Simulation summary

Formula, Symmetry, Theory, Remark, Result
HfTiN2, P4/nmm, r²SCAN, -, D_calc 9.86 g cm⁻³; energy of cohesion 7.05 eV atom⁻¹; DOS(EF) 0.38 per eV per atom
NaTiMoO4, P2/m, r2SCAN+U, -, maximum on-site magnetic moment 1.72 Bohr magnetons; spontaneous magnetization 0.00 T; energy gain of the FM state over the most stable alternative spin configuration -141 meV per magnetic atom
LiHg2O2, C2/m, r²SCAN, -, heat of formation -0.9 eV atom⁻¹
UWO5, P2221, r2SCAN+U, the magnetic order is undecided, maximum on-site magnetic moment 0.99 Bohr magnetons; spontaneous magnetization 0.06 T; energy gain of the FM state over the most stable alternative spin configuration -11 meV per magnetic atom